| formula | symmetry | experiment | theory | remark | calculated electronic band gap [eV] |
|---|---|---|---|---|---|
| tetragonal MnFe3 | P4/mmm | - | DFT (r2SCAN) | - | 0.00 |
| tetragonal NiCr2O4 (nickel chromite) | I41md | NiCr2O4 (spinel, Fd-3m): optical gap 1.8 eV (ceramic, 298 K, UV-Vis absorption) | hybrid DFT (HSE06) | - | 3.76 |
| monoclinic Tl3(CO3)F | P21 | - | hybrid DFT (HSE06) | - | 3.61 |
| RaCoO3 | C2/m | - | DFT (r2SCAN) | - | 0.09 |
| orthorhombic C2O3F2 | P212121 | - | r2SCAN+rVV10 | - | 5.94 |
| In24NbV7O56 | Fmm2 | - | G0W0 with spin-orbit coupling | - | 2.91 |
| cubic GdNi2Sn | Fm-3m | - | DFT (r2SCAN) | - | 0.00 |
| monoclinic Ga2SiI8 | C2/m | - | r2SCAN+rVV10 | - | 1.84 |
| scheelite-type yttrium arsenate | I41/a | - | hybrid DFT (HSE06) | - | 6.22 |
| orthorhombic Mg7Cd24ZnTe32 | Fmm2 | - | HSEsol | - | 1.82 |
| orthorhombic PbTa2O6 (lead metatantalate) | Pnma | - | QSGW | - | 5.05 |
| orthorhombic HoMoB4 | Pbam | - | r2SCAN+rVV10 | 4f levels left out | 0.30 |
| rhombohedral Sr9Ni7O21 | R-3c | - | r2SCAN+U | - | 1.55 |
| tetragonal LaNi2Ge3 | I4/mmm | - | DFT (r2SCAN) | - | 0.00 |
| monoclinic Tl2HgCl8 | C2/m | - | r2SCAN+rVV10 | - | 1.79 |
| monoclinic Li2BeSiO4 (lithium beryllium silicate) | Pc | - | hybrid DFT (HSE06) | - | 8.04 |